Simulation summary

Task: estimate the SCAN+rVV10 result for Zr₆GaN [No. 148] (cell parameters taken from Ti₆GaN).
Answer: DOS within ~0.2 eV of EF 0.733 states/eV per atom

Task: estimate the WC result for Hf₆CuGa₂ [No. 189].
Answer: DOS within ~0.2 eV of EF 0.966 states/eV per atom

Task: estimate the RPA@PBEsol result for Co₂LiSi [No. 225] (remark: doubtful: it includes the strain energy of another functional's geometry).
Answer: ΔHf -0.30 eV/atom

Q: What does AM05 give for ZnLi₇ [No. 225] (remark: without LO-TO splitting)?
A: The highest Γ-point phonon frequency is 436 cm^-1.

Task: estimate the HSEsol result for Cu4Ge [P4/nbm].
Answer: mean atomic volume 13.3 Å³/atom

Task: estimate the PET-OMat-S (machine-learned potential) result for MnNi₅Al [No. 123] (remark: not the ground state).
Answer: Voigt–Reuss–Hill shear modulus 59.56 GPa, VRH-averaged elastic modulus E 156.4 GPa, Poisson's ratio (Hill) 0.313, aggregate compressional wave velocity VP 5.469 km/s, transverse acoustic velocity vT in polycrystalline form 2.854 km/s and θD from elastic constants 413.2 K

Task: estimate the hybrid DFT (HSE06) result for Sr₃CdSb₂O₉ [No. 164] (cell parameters taken from Sr₃ZnSb₂O₉).
Answer: calculated minimum direct band gap 2.991 eV

Q: What does HSE03 give for Ba₅SrLa₂In₈ [No. 139] (biaxially strained by +2% in the (100) plane, cell otherwise fixed)?
A: The DOS within ~0.4 eV of EF is 0.607 states/eV per atom, the ΔE vs. the undeformed cell is 6.607 meV atom⁻¹ and the mean in-plane stress σ∥ (positive = tensile) is 1.372 GPa.

Task: estimate the PET-OMAD-S (machine-learned potential) result for zinc dioxide [No. 225].
Answer: relative energy vs. the Pa3̄ polymorph 584.2 meV atom⁻¹

Q: What does WC give for Co3Ni5 [Pmm2] (remark: doubtful: it includes the strain energy of another functional's geometry)?
A: The ΔHf is 0.00 eV/atom.

Q: What does CHGNet 0.3.0 (machine-learned potential) give for Ru₂PO₅ [No. 141]?
A: The mean atomic volume is 11.6 Å³/atom.

Task: estimate the LC-ωPBE result for Ba₃Be₃As₂PH₃ [No. 146].
Answer: calculated band gap Eg 6.46 eV

Q: What does BEEF-vdW give for LaZr₂Ru₂ [No. 139] (remark: doubtful)?
A: The DOS within ~0.2 eV of EF is 0.897 states/eV per atom.

Task: estimate the hybrid DFT (HSE06) result for Ba₂TiSnO₆ [No. 123] (-0.75% strain applied along the [001] axis).
Answer: calculated band gap Eg 3.26 eV

Q: What does r2SCAN+rVV10 give for WTe₃Se₈ [No. 166]?
A: The ΔHf is -0.05 eV/atom.

Q: What does MN12-SX give for antifluorite Mg2Ge [Fm-3m] (+1% biaxial strain in the (111) plane)?
A: The calculated band gap Eg is 0.67 eV.
In the lab, unstrained Mg2Ge (antifluorite, Fm-3m) shows a band gap of 0.54 eV (298 K, indirect).

Task: estimate the DFT (r2SCAN) result for zirconium digermanide [No. 180] (cell parameters taken from TiGe₂).
Answer: DOS within ~0.2 eV of EF 0.359 states/eV per atom

Q: What does hybrid DFT (HSE06) give for Si3Ge7 [I-4m2] (+1.6% uniaxial strain along [100])?
A: The calculated band gap Eg is 0.77 eV.

Task: estimate the BLYP result for TiMnIrSn [F-43m] (remark: without LO-TO splitting).
Answer: highest Γ-point phonon frequency 209 cm^-1

Task: estimate the PBEsol+DMFT result for PdNi₂ [No. 164].
Answer: largest lasting magnetic moment of any d shell in the paramagnetic regime 0.485 μ_B, maximum instantaneous local moment of a d shell 1.051 μ_B and m*/m_band 2.753

Task: estimate the r2SCAN+D3(BJ) result for Li₂Bi₂ZrO₄Se₂ [No. 139].
Answer: crystallographic density Dx 7.344 g cm⁻³, average nearest-neighbor distance 2.347 Å, cell parameter a 3.791 Å, c 23.44 Å and average nearest-neighbor distance at the 8-coordinate Li site 2.578 Å

Q: What does mBEEF give for Ti2ZrMoS8 [P2/m]?
A: The DOS within ~0.4 eV of EF is 0.243 states/eV per atom, the spin polarisation in the vicinity of the Fermi level is 52.36 % and the maximum local spin moment is 1.569 μ_B.

Task: estimate the hybrid DFT (HSE06) result for La₂Y₃ScSe₉ [No. 156].
Answer: crystallographic density Dx 5.283 g cm⁻³, average nearest-neighbor distance 2.865 Å, cell parameter a 4.575 Å, c 22.55 Å and average Se-site bond length (first coordination sphere) 3.194 Å

Task: estimate the HSE06+D3 result for Hf₃Br₂Cl₄ [No. 156] (biaxially strained by -2.25% in the (0001) plane, cell otherwise fixed).
Answer: effective mass of electrons 0.51 m_0